Crystal; Symmetry; Theory; Remark; Result
ZrAl2Sr3O8; P-3m1; HSE06 hybrid DFT; -; computed band gap 5.06 eV
MgIn12Bi6; R-3m; r²SCAN+rVV10; -; "EFG tensor eigenvalue V_zz for Mg 1.47 ×10²¹ V/m²; Mg-site field-gradient asymmetry parameter 0.00; magnitude of the Mg quadrupole coupling constant 7.08 MHz; frequency of the uppermost Mg NQR line 2.12 MHz; EFG tensor eigenvalue V_zz for Bi -37.0 ×10²¹ V/m²; Bi-site field-gradient asymmetry parameter 0.32"
RbLiZnPo2; I-4m2; r²SCAN+rVV10; -; formation energy -0.82 eV per atom
Sc2Fe3Pt; P63/mmc; r2SCAN meta-GGA; -; "average Bader volume of Sc 11.1 Å³; average Bader volume of Fe 15.4 Å³; average Bader volume of Pt 24.3 Å³"
MoLiF6; C2/m; r²SCAN+U shifted to the HSE06 gap; -; "computed absorption onset energy minus bandgap 0.07 eV; photon energy hν at the 10 per micron onset of direct absorption 5.46 eV; coefficient of direct absorption for 589 nm light 0.00 per μm; limiting efficiency of a 0.5-micrometre-thick solar cell based on the direct absorption spectrum 4.4 %"
FeSr2O3; Immm; r²SCAN+U; -; "dE_g/dP -22.5 meV/GPa; computed volume deformation potential of the band gap a_V 2.27 eV; computed direct band gap deformation potential ∂E_g,dir/∂ln V 2.05 eV; normalized volume derivative of the magnetic moment, (V/M)(dM/dV) 0.07; bulk modulus B 101 GPa"
IrVNb2; Ama2; r2SCAN meta-GGA; -; bulk modulus B 237 GPa
BiIn2Ag2; P4/mbm; r2SCAN meta-GGA; -; "n(Ag 4d) per atom summed over filled states 9.8; occupied Ag 4d band centre relative to E_F -5.23 eV; n(In 5s) per atom summed over filled states 1.5; occupied In 5s band centre relative to E_F -4.92 eV; n(In 5p) per atom summed over filled states 1.9; occupied In 5p band centre relative to E_F -3.56 eV"
Pd6ScTe; P4/mmm; r2SCAN meta-GGA; metallic, and in good metals electrons carry most of the heat; "Pugh's ratio B/G 3.00; P-wave velocity V_P 4.56 km s⁻¹; transverse elastic wave velocity v_t 2.19 km s⁻¹; average sound velocity 2.46 km s⁻¹; T_D 290 K; minimal lattice thermal conductivity (k_min) 0.78 W/mK"
Al16Ni9La2; Immm; r2SCAN meta-GGA; -; "interband imaginary permittivity ε″ at 3 eV 17; interband imaginary permittivity ε″ at 5 eV 9.7"
VCs2F6; Cmcm; r²SCAN+U; -; magnetic moment at the V site 0.76 μ_B
Bi2Sr2O2Te3; C2/m; r²SCAN+rVV10; -; bulk modulus B 38 GPa